According to HSE06, beta-HfNBr (#166) has a calculated least direct gap of 3.49 eV and a calculated band gap with spin-orbit coupling of 2.75 eV.